formula, symmetry, case, theory, result
rhombohedral PbHfO3, #160, "-2.25% biaxial strain in the (0001) plane, other dimensions held", DFT-HSE06, average nearest-neighbor distance 2.088 Å; shortest Pb–X distance (X in the first shell) 2.449 Å; distance from lead to the furthest atom in its first coordination sphere 2.449 Å
trigonal Ti2Re, #164, -, DFT-PBEsol, density of states within about 0.2 eV of the Fermi energy 1.040 states/eV per atom; average electron speed at the Fermi level 2.960 10⁵ m/s; unscreened plasma energy averaged over polarisation directions 4.540 eV; Drude plasma frequency for light polarized in the basal plane 3.856 eV; c-axis unscreened plasma energy 5.665 eV; orientationally averaged ρλ figure of merit 9.547 10⁻¹⁶ Ω m²